DFT results

[rev-vdW-DF2] Sn3S4Se2 (C2/m, No. 12), two-dimensional crystal, 1 layer thick: direction-averaged hole mass mh (harmonic mean) = 0.419 mₑ
[DFT (LDA)] Al2Si2S5O (Cm, No. 8) (remark: doubtful): direction-averaged hole mass mh (harmonic mean) = 0.562 mₑ
[MS-B86bl] MgRb2ClBr3 (Immm, No. 71) (remark: doubtful): direction-averaged hole mass mh (harmonic mean) = 2.381 mₑ
[r2SCAN+D3(BJ)] LuScS2Br2 (Pmm2), sheet, 1 layer (remark: doubtful): direction-averaged hole mass mh (harmonic mean) = 0.472 mₑ
[DFT (r2SCAN)] AuAgCaGeS2Se2 (C2, No. 5): direction-averaged hole mass mh (harmonic mean) = 0.482 mₑ
[DFT (r2SCAN)] strontium calcium zirconium oxide (SrCa3Zr4O12) (Pm, No. 6) (remark: doubtful): direction-averaged hole mass mh (harmonic mean) = 2.582 mₑ
[DFT (r2SCAN)] Pb2Cs4Cl4IBr3 (Amm2, No. 38): direction-averaged hole mass mh (harmonic mean) = 0.444 mₑ, ΔE_mix vs. I4/mmm Cs2PbCl2Br2 and I4/mmm Cs2PbCl2I2 = 2.033 meV atom⁻¹
[OFR2] delafossite AgInO2 (R-3m) (remark: doubtful): direction-averaged hole mass mh (harmonic mean) = 1.242 mₑ
[DFT (PBEsol)] BaCa2MgSn2O8 (P-3): direction-averaged hole mass mh (harmonic mean) = 2.007 mₑ, maximum zone-centre vibrational frequency of the computational cell = 745.6 cm-1
[DFT (PBEsol)] AlGa3P2As2 (Pm, No. 6): direction-averaged hole mass mh (harmonic mean) = 0.197 mₑ
[rVV10] In2SiS2Se (P-1, No. 2): direction-averaged hole mass mh (harmonic mean) = 0.602 mₑ, GH = 8.16 GPa, isotropic Young's modulus in the Voigt–Reuss–Hill (VRH) scheme = 21.53 GPa, VRH Poisson's ratio = 0.320
[r2SCAN+rVV10] Sn3SiS6 (R3) (remark: doubtful: it relaxed to a cell whose proportions differ from the given one's by over 8%): direction-averaged hole mass mh (harmonic mean) = 0.740 mₑ, ΔE_mix vs. R-3 Si2S3 and R-3 Sn2S3 = -42.64 meV atom⁻¹